Calculated properties

CuSnSb2 (I-42d) by DFT-r2SCAN -> a 6.193 Å, lattice parameter c 12.32 Å, crystallographic density D$_x$ 5.985 g/cc, mean nearest-neighbor separation 2.606 Å, minimum first-shell distance around Sb 2.526 Å, first-shell Sb bond distance (max.) 2.526 Å
monoclinic C5 Os1 Se5 (C2/c) by r2SCAN+rVV10 -> E$_f$ 1.00 eV/atom